Simulation summary

Task: estimate the r2SCAN+rVV10 result for a surface Hf atom (bonded to 6 O, and to O of the adsorbate; 1.6 Å below the adsorbate-free surface's top heavy atom; one of 2 alike) beside the adsorbed product of the step O-H* + Hf(OMe)4 → O-Hf(OMe)3* + MeOH on hydroxylated monoclinic HfO2(-111) surface (2.3 terminal OH/nm², 2.3 bridging OH/nm²) (coverage 0.76 per nm²) (remark: the product may have lower forms).
Answer: minimum Hf–O bond length 2.02 Å, distance from Hf to its farthest bonded O neighbor 2.23 Å and distance from surface Hf to the bonded O atom of the adsorbate 2.19 Å